Computed values

[r2SCAN+rVV10] Rb2CdGeTe4 (space group I-42m, tetragonal): bulk modulus B = 21 GPa
[r2SCAN] zinc aluminate spinel (space group Fd-3m, cubic): density = 4.62 g/cc, decomposition energy (negative if stable) = -66 meV per atom, atomization energy per atom = 5.76 eV per atom; vs experiment: density = 4.58 g/cm³ (spinel, specific gravity)
[r2SCAN] Mn3AuN (111) surface (space group Pm-3m, cubic): work function φ = 4.6 eV
[r2SCAN] Hf2NbIn (space group P4/mmm, tetragonal): formation energy = -0.2 eV per atom
[r2SCAN] trirutile Ta2VO6 (100) surface: specific surface energy = 1.4 J/m^2
[r2SCAN] Cs2NaTlF6 (space group Fm-3m, cubic): density = 5.55 g/cc, decomposition energy (negative if stable) = -37 meV per atom, atomization energy per atom = 3.67 eV per atom
[diffusion Monte Carlo on cohesion (with LDA's fixed nodes)] ordered Ba1.5Sr0.5MgSi2O7 (space group Cm, monoclinic): cohesive energy E_coh from diffusion quantum Monte Carlo = 6.09 eV per atom
[r2SCAN] LiBa2ZnFeN3 (space group Cc, monoclinic): shear modulus μ = 27 GPa, elastic modulus = 71 GPa